DFT results

LiLaSb2 (P4/nmm) by r2SCAN+rVV10 -> C_abs/V of a small sphere in water (400–700 nm) 13 μm²/μm³, C_abs/V of a small sphere in water (700–1350 nm) 9.6 μm²/μm³
Ba3Au2In9 (Immm, no. 71) by DFT-r2SCAN -> C_abs/V of a small sphere in water (400–700 nm) 15 μm²/μm³, C_abs/V of a small sphere in water (700–1350 nm) 4.6 μm²/μm³
MgZr3PdPt2In2 (Amm2, no. 38) by DFT-r2SCAN -> C_abs/V of a small sphere in water (400–700 nm) 15 μm²/μm³, C_abs/V of a small sphere in water (700–1350 nm) 3.9 μm²/μm³
Ca2LaSnN (P4/mmm, no. 123) by DFT-r2SCAN -> C_abs/V of a small sphere in water (400–700 nm) 11 μm²/μm³, C_abs/V of a small sphere in water (700–1350 nm) 4.7 μm²/μm³